- Lu4 N2 S1 Sn1 [No. 187]: DFT-PBEsol lowest optical phonon at the zone centre (negative if imaginary) 57.68 cm⁻¹, resistivity from phonons at 300 K (in the basal plane) 14.27 μΩ cm, resistivity from phonons at 300 K (along c) 235.4 μΩ cm, electron-phonon coupling constant λ 0.248, electrons' mean free path at 300 K 9.906 nm
- Fe1 Ni1 Si2 Zr1 [No. 119]: DFT-PBEsol density of states within about 0.2 eV of the Fermi level 0.594 states/eV per atom, shear modulus (Hill average) 108.9 GPa, Young's modulus (Hill average) 275.3 GPa, elastic constant C11 309.1 GPa, elastic constant C12 131.9 GPa, elastic constant C13 133.7 GPa
- ordered Hf2CSi0.5Sn0.5 [No. 187]: DFT-r2SCAN resistivity at 300 K 25.7 μΩ cm
- N2 Se1 Zr2 [No. 194], +1% (0001) biaxial strain: DFT-PBEsol energy relative to the unstrained cell 3.025 meV/atom, mean in-plane stress, positive in tension 3.187 GPa
- Ag2 O3 [No. 43], uniaxially strained by +3% along [001], zero transverse strain: DD-RSH-CAM+SOC calculated band gap 2.27 eV
- Ge3 S5 Se1 [No. 146]: MS2 (remark: doubtful: it includes the strain energy of another functional's geometry) formation energy -0.28 eV/atom
- C2 Sc1 Te2 Y3 [No. 156]: DFT-PBEsol elastic constant C33 183.6 GPa, elastic constant C44 71.35 GPa, Poisson's ratio (Hill average) 0.245, longitudinal speed of sound in a polycrystal 5.430 km/s, transverse speed of sound in a polycrystal 3.154 km/s, elastic Debye temperature 380.1 K
- Na2O [Fm-3m]: PBE0-1/3 calculated smallest direct gap 4.970 eV